Calculated properties

We ran r2SCAN (VASP) on H in an interstitial site at the coherent twin boundary with (111) twin plane in indium phosphide (space group F-43m) (a rotation twin, charge +1, relative to its lowest site in the bulk on the polar fault's lower-energy side) (remark: not checked against measurements; a relaxation didn't converge; uncertain by about 0.005 eV from the potential step across the fault) and found that its site energy at 0.2 Å from the fault center toward the cation face, next to 1 P is -0.014 eV, its site energy at 1.6 Å from the fault center toward the cation face, next to 1 P is 0.015 eV, its relative defect energy ΔE at a site neighbouring 1 P, 1.8 Å from the fault mid-plane on the anion-face side is 0.013 eV, its relative defect energy ΔE at a site neighbouring 1 P, 2.7 Å from the fault mid-plane on the anion-face side is 0.261 eV, its relative defect energy ΔE at a site neighbouring 1 P, 3.2 Å from the fault mid-plane on the anion-face side is 0.028 eV and its site energy at 3.6 Å from the fault center toward the cation face, next to 1 P is -0.033 eV.
When Cl_Se at the (0001) I2 stacking fault in cadmium selenide (space group P63mc) (charge +1, relative to its site in the bulk on the polar fault's lower-energy side) is calculated with HSE06 on r2SCAN geometries (VASP) (remark: not checked against measurements; uncertain by about 0.01 eV from the potential step across the fault), the E_site (cubic stacking, 0.4 Å from the fault midplane toward the anion face) is 0.027 eV, the E_seg (cubic stacking, 3.1 Å from the fault midplane toward the cation face) is 0.054 eV and the site energy at 4.0 Å from the fault center toward the anion face (hexagonal stacking) is -0.003 eV.